With r2SCAN+rVV10, we obtain for a Br atom (in Br3Ti; bonded to Ti) of reacted TiBr4 (split into Br3Ti (on O and Ru) and Br (on Ru)) on (2×2)-O_hcp/Ru(0001) at θ_O = 0.25 (coverage 0.99 × 10¹⁴ cm⁻²) (remark: other products may be lower) a d(Br–Ti) of 2.39 Å and a vertical distance above the highest heavy atom of the adsorbate-free surface of 3.6 Å.